DFT results

[PBEsol on HSE06 geometries] monoclinic HfO2 (P21/c), S on O's site next to Ti on Hf's site, charge -2, spin 1, on the O site with 3 Hf at a mean 2.08 Å, about C1 symmetry, nucleus: S with 1 Ti at 2.33 Å and 3 Hf at 2.36 to 3.07 Å, part of the defect, 2.33 Å from the atom with the most spin (remark: the isotropic part lacks core polarization): isotropic component of the sulfur-33 hyperfine interaction = -5.03 MHz, b(³³S) [A∥ = a + 2b] = 0.40 MHz
[DD-PBE0 on HSE06 geometries] alpha-quartz silicon dioxide, S_{O}–Al_{Si} complex, charge +2, spin 1/2, about C1 symmetry, nucleus: S with 1 O at 1.58 Å and 1 Si at 2.35 Å, part of the defect and with the most spin (remark: the isotropic part lacks core polarization): isotropic component of the sulfur-33 hyperfine interaction = 49.4 MHz, b(³³S) [A∥ = a + 2b] = 83.7 MHz